DFT results

When Zr2SiGeO8 [I-4m2] is calculated with DFT-r2SCAN, the formation energy is -3.14 eV atom⁻¹. We ran DFT-r2SCAN on a neutral missing Ge atom (site 2 of 2) in orthorhombic Si2CGe [Cmm2] (32-atom simulation cell, with respect to the elemental phases) (remark: doubtful) and found that its E_f is 1.34 eV. When an As substitutional on S (5-fold site) in monoclinic LaYS3 [P2_1/m] (substitution level 1/24) is calculated with DFT-PBEsol, the theoretical occupied-unoccupied gap is 0.185 eV and the theoretical widest DOS gap near the Fermi level EF is 0.225 eV. We ran DFT-HSE06 on a neutral missing S atom (site 2 of 3) in tetragonal Cd7S5Se2 [I-4m2] (28-atom host supercell) and found that its avg. 1NN radial relaxation around the defect (+ outward, − inward) is -0.210 Å and its largest displacement of a host atom is 0.788 Å. We ran rev-vdW-DF2 on a neutral Hf antisite on the Sn site in orthorhombic HfSnSi2O8 [Cmmm] (48-atom simulation cell, with respect to the elemental phases) (remark: doubtful: it includes the strain energy of another functional's geometry) and found that its E_f is -5.51 eV. We ran rMS-RPBEl on the (001) tetragonal TiNbAu surface [P4/nmm] (9.2 Å slab) and found that its electron work function is 4.43 eV. We ran DFT-HSE06 on tetragonal V2Ir3Zn [P4/mmm] and found that its near-Fermi-level density of states (DOS, window half-width ≈ 0.4 eV) is 0.627 states/eV per atom. We ran DFT-PBEsol on Ga substituting for Pt (site 1 of 3) in Pt3Ni2CuAl9 [P3m1] (1 in 9) and found that its energy of substitution is 2.72 eV. We ran r2SCAN+D3(BJ) on a 2D sheet of rhombohedral ThOHCl [R-3m] (thickness 1 layer) and found that its vertical distance between the top and bottom atoms is 7.221 Å and its lattice constant a is 3.916 Å. We ran BLYP on a N substitutional on O (site 4 of 6) in monoclinic CdZn2O3 [Pm] (x_N = 8.33%) and found that its net spin magnetization integrated over the cell is 1 Bohr magnetons and its maximum spin magnetic moment on a single atom is 0.560 Bohr magnetons. We ran HISS on a neutral Sc antisite on the Ga site (next to 2 Co, 7 Ga and 2 Sc) in tetragonal Sc2CoNiGa10 [P4/mmm] (28-atom host supercell) and found that its near-Fermi-level density of states (DOS, window half-width ≈ 0.4 eV) is 0.258 states/eV per atom. When a neutral H interstitial in hexagonal CaPt3B [P-6m2] (30-atom host supercell) is calculated with mTASK, the near-Fermi-level density of states (DOS, window half-width ≈ 0.4 eV) is 0.202 states/eV per atom.